Simulation summary

With LAK, we obtain for the Au-Cu-Li compound AuCu₂Li (I-4m2, tetragonal) a density of states within about 0.2 eV of the Fermi energy of 0.252 states/eV per atom and a mean Fermi velocity ⟨vF⟩ of 10.32 10⁵ m/s.

With HSE06, we obtain for Hf2NbAl (Cmcm) (-2% uniaxial strain along [001]) a density of states within about 0.2 eV of the Fermi energy of 0.601 states/eV per atom, a strain energy per atom of 4.635 meV/atom and a uniaxial stress (tension positive) of -3.634 GPa.